Compound	Symmetry	System	Theory	Remark	Result
ferroelectric o-phase (Pca21) ZrO₂ (001) layer between two grounded W (110) contacts	-	8 cation planes thick, bcc W strained to fit the film, abrupt single-domain model, polarization counted from cubic fluorite, with 1/2 H added for each outermost cation at its top interface, polarized away from the top interface	r2SCAN+rVV10	not checked against measurements; includes any change in the interface's reconstruction	energy change from the stoichiometric interface (relative to H2 at 0 K, uncorrected) -0.52 eV per H added
interstitial oxygen in amorphous indium gallium zinc oxide (In:Ga:Zn = 3:2:1)	-	where the defect of charge 0 is a peroxide species, first O coordinated to Ga at 1.88 Å and In at 2.26 Å, second to In at 2.10 and 2.24 Å	DFT (r2SCAN)	a learned potential made the glass; not checked against measurements, and a related check on crystals missed; the RPA puts such levels lower in energy; one site in one model	transition level below conduction band (0/-2) 0.77 eV
α-quartz GeO₂	#152	substitutional Si on the Ge site paired with substitutional Y on the Ge site (Si_{Ge}–Y_{Ge}), charge 0, spin 1/2, about C1 symmetry, nucleus: Ge with 4 O at 1.73 to 1.74 Å, 4.42 Å from the atom with the most spin	hybrid DFT (HSE06)	a lower, rearranged state exists	quadrupole coupling eQVzz/h of ⁷³Ge 8.01 MHz; field-gradient asymmetry η 0.75; net spin on the atom (in its Voronoi cell) 0.000 electrons
anatase TiO2 with 2 Al for Ti and 1 O vacancy in 32 formula units	-	lowest arrangement found, stress-free, space group C2/m, the ideal anatase cell's axes a ≤ b	r2SCAN+rVV10	not checked against measurements	lattice constant a 3.750 Å; lattice constant b 3.796 Å; lattice constant c 9.555 Å; volume per formula unit 34.01 Å³; largest deviation of a cell angle from 90° 0.3 degrees
orthorhombic Sb₂Se₃	-	substitutional Ag on the Sb site (Ag_{Sb}), 4c site, 6-fold coordinated by selenium, average site–Se distance 2.95 Å	DD-RSH-CAM	this charge state isn't settled	distance from the Ag atom to its nearest neighbour, Se (charge +2) 2.64 Å; displacement of the Ag atom from the lattice site (charge +2) 0.84 Å; distance from the Ag atom to its nearest neighbour, Se (charge +1) 2.70 Å; displacement of the Ag atom from the lattice site (charge +1) 0.51 Å; distance from the Ag atom to its nearest neighbour, Se (charge 0) 2.73 Å; displacement of the Ag atom from the lattice site (charge 0) 0.96 Å
Si₂CN₄	#41	substitutional Li on the C site (Li_{C})	hybrid DFT (HSE06)	this charge state isn't settled	distance from the Li atom to its nearest neighbour, N (charge +3) 2.06 Å; displacement of the Li atom from the lattice site (charge +3) 3.20 Å; distance from the Li atom to its nearest neighbour, N (charge +2) 2.12 Å; displacement of the Li atom from the lattice site (charge +2) 2.79 Å; distance from the Li atom to its nearest neighbour, N (charge +1) 2.09 Å; displacement of the Li atom from the lattice site (charge +1) 2.85 Å
hydroxylated α-Al₂O₃(0001) (15.3 bridging OH/nm²)	-	band of the umbrella of CH3 bonded to Al (the lower in wavenumber of 2 such; one mode per cell) at the reacting site after the step O-SiMe3* + Al2Me6 → O-Al2Me5* + SiMe4 (earlier: SiMe3(NMe2) binds at O-H and loses NMe2 as HNMe2), cell area 1.4 nm²	r2SCAN+rVV10	not checked against measurements; the product may have lower forms	infrared intensity (per cell, field normal to the surface) 26 km/mol
hydroxylated monoclinic HfO₂(1̄11) surface (2.3 terminal OH/nm², 2.3 bridging OH/nm²)	-	surface O atom (bonded to Hf, and to Zr of the adsorbate; accepting an H bond from O; level with the adsorbate-free surface's top heavy atom) beside the adsorbed product of the step O-Zr(C5H5)(NMe2)2* + H2O → O-Zr(C5H5)(NMe2)(OH)* + HNMe2 (earlier: ZrCp(NMe2)3 binds at O-H and loses NMe2 as HNMe2), adsorbed at an areal density of 0.76/nm²	r2SCAN+rVV10	the product may have lower forms	bond length O-Hf 2.03 Å; bond length O-Zr (to the adsorbate) 1.94 Å; hydrogen-bond length from H to its acceptor (accepted from O) 1.83 Å
the reaction AlH(Cp)* → Al(Cp)* + H* on Al/Cu-terminated θ-CuAl2(101)	-	-	harmonic transition-state theory on RPBE//rev-vdW-DF2	no saddle, as the path falls straight to the products	log10 of the forward rate constant in s⁻¹ (200 °C) 10.4; log10 of the forward rate constant in s⁻¹ (300 °C) 10.8; log10 of the forward rate constant in s⁻¹ (400 °C) 11.1; log10 of the backward rate constant in s⁻¹ (300 °C, per site at unit coverages) 8.4
Ge(100)-2×1 with the dangling bond of every dimer atom saturated by one H	-	etch step (*Ge)2(*GeH)Ge• + HCl(g) → (*Ge)2(*GeH)GeCl + H(g) (the dangling bond taking Cl from HCl), 1.28 nm² surface cell	r2SCAN+rVV10	this method missed its lab check on barriers; semilocal DFT tends to lower or remove radicals' barriers	activation barrier (from the adsorbed state) 1.04 eV; transition-state energy (relative to the separated reactants) 0.80 eV; reverse barrier (from the adsorbed products) 0.04 eV; overall barrier (largest rise from any state to a later one, desorption included) 1.04 eV
a regular Ge-Ge bond with added NH near the interface of nitrided GeO2 on Ge(001)	-	1.1 Å into the Ge from interface 2	DFT (r2SCAN)	one site in one model; one charge is only metastable; a lower structure may be missing; the defect moves or rebonds away from this site; a nearby site is lower; a lower state of another sort isn't counted; the same calculation in HSE06 missed its lab check	transition level above valence band of Ge (+1/0) -1.06 eV
rutile SnO₂	-	substitutional Bi on the Sn site (Bi_{Sn}), ground-state structure at each charge state q	hybrid DFT (HSE06)	not checked against measurements	lowest principal value of the elastic dipole (positive if it expands the crystal) (charge -1, Fermi level at the valence band top) 14.7 eV; middle principal value of the elastic dipole (positive if it expands the crystal) (charge -1, Fermi level at the valence band top) 22.5 eV; highest principal value of the elastic dipole (positive if it expands the crystal) (charge -1, Fermi level at the valence band top) 25.0 eV
otherwise hydrogen-covered silicon (110) face	-	band of the bend of SiH bonded to three Si (4 modes per cell) at the reacting site after the step AsH3(g) → AsH2* + H* (at two bonded surface atoms (bare Ge and bare Ge)), cell area 1.3 nm²	rev-vdW-DF2	not checked against measurements; the product may have lower forms	infrared intensity (per cell, field normal to the surface) 0.2 km/mol
transfer of one hydrogen atom from SiH₃N(CH₃)₂* to the surface, leaving SiH₂N(CH₃)₂*, on CoSi(100) (Co/Si-terminated, 3.4 preadsorbed CH₂CHCH₂/nm²)	-	surface cell area 1.17 nm²	optB88-vdW//rev-vdW-DF2	the same calculation in rev-vdW-DF2 missed its lab check on clean surfaces' barriers; the barrier may be too high, as the path starts above the reactants' lowest state; the layer rearranges into a higher form than its reference, and a lower one may exist	energy of the transition state relative to the gas-phase reactant -0.41 eV; energy of the transition state less that on the clean surface, both relative to the gas 1.47 eV
reaction Ti(N(CH3)2)2Cl2* + H* → Ti(N(CH3)2)2Cl* + HCl* on Si-terminated C49-TiSi2(021) (axes a < c < b)	-	-	rev-vdW-DF2	-	Ti-Cl distance in the transition state (breaking bond) 3.24 Å; Cl-H distance in the transition state (forming bond) 1.38 Å; magnitude of the transition state's imaginary frequency (rigid slab) 58 cm-1; net Bader charge on the adsorbate in the transition state -0.69 e; zero-point correction to the forward barrier -0.01 eV
wurtzite ZnO	P63mc	N on O's site next to interstitial Li, charge 0, Cs symmetry, local vibrational mode: the 5th highest of 6, mostly of atoms other than the defect's N and Li, in a phonon gap	DFT (r2SCAN)	its lab check passed, but had no case like this	isotope shift of the harmonic wavenumber (¹⁸O in place of ¹⁶O at an O 1.91 Å from the defect's Li) -15.5 cm-1
bixbyite Y₂O₃	-	substitutional Hf on the Y site paired with substitutional N on the O site (Hf_{Y}–N_{O}), ground-state structure at each charge state q	hybrid DFT (HSE06)	not checked against measurements	relaxation volume (charge -1, Fermi level at the valence band top) -2.0 Å³; relaxation volume (charge -1, Fermi level at the conduction band bottom) -6.7 Å³
an O vacancy with added S near the interface of amorphous Al2O3 on amorphous In3GaZn2O8	-	0.4 Å into the amorphous Al2O3 from interface 1	hybrid DFT (HSE06)	one site in one model; a lower structure may be missing; the passivant doesn't stay bonded at the defect; its depth differs with its charge; not checked against measurements	binding energy (positive if bound) relative to a free S atom (Fermi level at the VBM of amorphous In3GaZn2O8) 6.75 eV; binding energy (positive if bound) relative to a free S atom (Fermi level at mid-gap of amorphous In3GaZn2O8) 2.23 eV
amorphous In-Ga-Zn oxide (In:Ga:Zn = 1:1:2)	-	Zn atom (bonded to 4 O; 3.99 Å from the defect) (the lower in coupling of 2 such) at interstitial H (charge -1; as H on metal; nearest metals Ga at 1.6 Å, In at 2.2 Å, Zn at 2.6 Å, Zn at 2.7 Å and Ga at 3.6 Å)	HSE06 on r2SCAN geometries	such values missed their lab check; a learned potential made the glass; usually not the lowest form at this charge; includes a lasting rearrangement of the glass	quadrupole coupling C_Q of ⁶⁷Zn -20.6 MHz
a-InGaZnO (In:Ga:Zn = 5:1:3)	-	O atom (neighbours Zn at 1.92 Å (which has 4 O), In at 2.03 Å (5 O), In at 2.07 Å (6 O)), sample from quench run 6, no defects, structurally rearranged to lower energy, line broadening of 1 eV, absolute energy scale set by the measured peak of ZnO	r2SCAN with half a core hole	such values missed their lab check; a learned potential made the glass	onset of the O K-edge absorption (where the cross-section reaches 0.25 Mb) 531.23 eV; centroid of the O K-edge absorption (over 528 to 548 eV) 538.77 eV; peak energy of the O K-edge absorption (1st of 4 peaks) 533.8 eV; peak energy of the O K-edge absorption (2nd of 4 peaks) 538.7 eV; peak energy of the O K-edge absorption (3rd of 4 peaks) 541.4 eV; peak energy of the O K-edge absorption (4th of 4 peaks) 545.8 eV
the reaction (CH3)3CNH2* → CH3C(CH2)(CH3)NH2* + H* on Ir(111) precovered with 1.9 (MeCp) per nm²	-	1.61 nm² cell	r2SCAN+rVV10//rev-vdW-DF2	the same calculation in rev-vdW-DF2 missed its lab check on clean surfaces' barriers	activation barrier from the adsorbed reactant 0.81 eV
a-InGaZnO (In:Ga:Zn = 1:1:4)	-	O atom (bonded to 1 Ga and 2 Zn at 1.85 to 1.93 Å), pristine, quenched model 5	LAK on r2SCAN geometries	such values missed their lab check; a learned potential made the glass	quadrupole coupling C_Q of ¹⁷O 3.91 MHz
amorphous In-Ga-Zn oxide (In:Ga:Zn = 1:3:6)	-	Zn atom (bonded to 4 O; to 5 O without the defect; 2.22 Å from the defect) at interstitial H (charge +1; as a hydroxyl; nearest metals Zn at 2.2 Å, Zn at 2.4 Å, Ga at 2.4 Å, In at 2.7 Å and Zn at 2.8 Å)	LAK on r2SCAN geometries	such values missed their lab check; a learned potential made the glass	quadrupole coupling C_Q of ⁶⁷Zn 17.8 MHz
H/GaN(0001̄)	-	reaction GeH4(g) + H* → GeH3* + H2(g) (exchange with a surface group; the molecule's Ge atom gives one of its own H atoms to the leaving group, and takes the surface's) at a surface N atom, H coverage of 3/4 monolayer, surface supercell of 1.05 nm²	r2SCAN+rVV10	-	zero-point correction to the activation barrier (from an intermediate) -0.16 eV; zero-point correction to the transition-state energy (relative to the separated reactants) -0.25 eV; zero-point correction to the adsorption energy before reaction 0.04 eV; zero-point correction to the reaction energy (from the separated reactants to the separated products) -0.19 eV